DFT results

niccolite (NiAs), +1.5% (0001) biaxial strain
functional: DFT-PBEsol
density of states within about 0.2 eV of the Fermi energy: 0.612 states/eV per atom
mean Fermi velocity ⟨vF⟩: 5.221 10⁵ m/s
E_strained − E_unstrained: 4.481 meV/atom
avg. in-plane stress (+ = tension): 3.448 GPa

AlB₂ (space group No. 191), at the lattice parameters of MgB₂
functional: PBEsol+SOC
density of states within about 0.2 eV of the Fermi energy: 0.143 states/eV per atom

MnCo₂Ga₃ (space group No. 123)
functional: DFT-PBEsol
density of states within about 0.2 eV of the Fermi energy: 0.429 states/eV per atom
degree of spin polarisation around EF: -6.25 %
VRH shear modulus G: 78.81 GPa
E_Hill: 205.7 GPa
stiffness matrix element C11: 289.6 GPa
stiffness matrix element C12: 107.3 GPa

Sr₂HfNbSe₆ (space group No. 123)
functional: DFT (r2SCAN)
density of states within about 0.2 eV of the Fermi energy: 0.303 states/eV per atom

Ti (space group No. 191), [0001] axis strained uniaxially by +1%
functional: TPSS
remark: doubtful: the average over energy may be far from the value at the Fermi level itself, and can even change the other way
density of states within about 0.2 eV of the Fermi energy: 0.973 states/eV per atom

W₃Al (space group No. 123)
functional: MS2
density of states within about 0.2 eV of the Fermi energy: 0.758 states/eV per atom

Ti₅Zr (space group No. 38)
functional: vdW-DF-C09
density of states within about 0.2 eV of the Fermi energy: 1.215 states/eV per atom

Y₂CoPd₃ (space group No. 166)
functional: DFT (LDA)
density of states within about 0.2 eV of the Fermi energy: 0.942 states/eV per atom
degree of spin polarisation around EF: -47.65 %
highest spin moment of any atom: 0.922 Bohr magnetons

Cr₆GaGe (space group No. 200), +2.4% (001) biaxial strain
functional: DFT-PBEsol
density of states within about 0.2 eV of the Fermi energy: 0.788 states/eV per atom
E_strained − E_unstrained: 19.06 meV/atom
avg. in-plane stress (+ = tension): 10.95 GPa

Mg₃LaSc₂ (space group No. 123)
functional: hybrid DFT (HSE06)
density of states within about 0.2 eV of the Fermi energy: 0.764 states/eV per atom

ordered TiIn₀.₅Al₀.₅ (space group No. 123)
functional: AM05
density of states within about 0.2 eV of the Fermi energy: 0.856 states/eV per atom
mean Fermi velocity ⟨vF⟩: 3.038 10⁵ m/s

L21 Ni₂CuSn
functional: DFT-PBEsol
density of states within about 0.2 eV of the Fermi energy: 0.535 states/eV per atom
mean Fermi velocity ⟨vF⟩: 6.257 10⁵ m/s

CdSnSSe (space group Pmm2)
functional: rVV10
density of states within about 0.2 eV of the Fermi energy: 0.236 states/eV per atom

NbCo₂NiSi₅ (space group No. 156), at the lattice parameters of HfCo₂NiSi₅
functional: DFT-PBEsol
density of states within about 0.2 eV of the Fermi energy: 0.256 states/eV per atom

NbPt₃ (space group No. 139), -1.2% (001) biaxial strain
functional: DFT (r2SCAN)
remark: doubtful: the average over energy may be far from the value at the Fermi level itself, and can even change the other way
density of states within about 0.2 eV of the Fermi energy: 0.491 states/eV per atom

D03 Fe₃Al, [111] axis strained uniaxially by -3.6%
functional: HISS
remark: doubtful: the cells may be in different spin or electronic states, so their differences needn't come from the stated change
density of states within about 0.2 eV of the Fermi energy: 0.294 states/eV per atom
degree of spin polarisation around EF: -23.41 %
highest spin moment of any atom: 3.047 Bohr magnetons
E_strained − E_unstrained: -65.48 meV/atom
stress along the uniaxial loading direction (positive for tension): -6.471 GPa
experiment: unstrained Fe3Al (D03, Fm-3m): ordered moment 1.46 μB (for Fe, 298 K, A site, neutron diffraction)

Hf₂O₃ (space group No. 12), [010] axis strained uniaxially by -0.75%
functional: DFT (r2SCAN)
density of states within about 0.2 eV of the Fermi energy: 0.308 states/eV per atom
E_strained − E_unstrained: 0.360 meV/atom
stress along the uniaxial loading direction (positive for tension): -1.348 GPa

YNi2Ga (space group P63/mmc), -4.5% biaxial strain in the (0001) plane
functional: DFT-PBEsol
density of states within about 0.2 eV of the Fermi energy: 0.598 states/eV per atom
E_strained − E_unstrained: 57.78 meV/atom
avg. in-plane stress (+ = tension): -12.82 GPa

Ta₄CuAgGa₂ (space group No. 6)
functional: DFT (r2SCAN)
density of states within about 0.2 eV of the Fermi energy: 0.423 states/eV per atom

V3W2 (space group R-3m)
functional: DFT (LDA)
density of states within about 0.2 eV of the Fermi energy: 1.085 states/eV per atom

CuPdTi₂ (space group No. 6)
functional: DFT (r2SCAN)
density of states within about 0.2 eV of the Fermi energy: 0.858 states/eV per atom
mean Fermi velocity ⟨vF⟩: 2.916 10⁵ m/s

HfAgSiAs (space group No. 129), at the lattice parameters of HfCuSiAs
functional: hybrid DFT (HSE06)
density of states within about 0.2 eV of the Fermi energy: 0.139 states/eV per atom

Ge2TiTe4 (space group C2/m)
functional: MS2
remark: doubtful: the average over energy may be far from the value at the Fermi level itself, and can even change the other way
density of states within about 0.2 eV of the Fermi energy: 0.239 states/eV per atom

CoNiW₂P₄ (space group No. 164)
functional: LAK
density of states within about 0.2 eV of the Fermi energy: 0.303 states/eV per atom